Computed values

Q: What does HSE06 hybrid DFT give for Y2Ni2Ga (#71) (r2SCAN structure, axes a < b < c)?
A: The ballistic-limit conductance per cross-sectional area, current crossing the (111) plane is 0.519 ×10¹⁵ S/m².